Computed values

Ca2YRuO6 [Cmc21, #36]
functional: r2SCAN meta-GGA
enthalpy of formation: -2.57 eV per atom

RaV2H6 [Fd-3m]
functional: r2SCAN meta-GGA
enthalpy of formation: -0.41 eV per atom